{"formula": "rhombohedral Ni9Y2La", "sg": "R-3m, No. 166", "case": "(10-11) surface plane, terminated by La over Ni", "xc": "r2SCAN meta-GGA", "work function Φ [eV]": 2.79}
{"formula": "cubic ZnRh2Ge", "sg": "Fm-3m, No. 225", "case": "(111) surface plane, terminated by half a plane of Rh over Ge", "xc": "r2SCAN meta-GGA", "work function Φ [eV]": 4.67}
{"formula": "orthorhombic Ni2SrB2", "sg": "Cmcm, No. 63", "case": "(001) surface plane, terminated by half a plane of Sr over B", "xc": "r2SCAN meta-GGA", "work function Φ [eV]": 2.63}
{"formula": "orthorhombic Ti5Ge4", "sg": "Pnma, No. 62", "case": "(100) surface plane, terminated by Ge over 2 Ti and 2 Ti", "xc": "r2SCAN meta-GGA", "work function Φ [eV]": 3.95}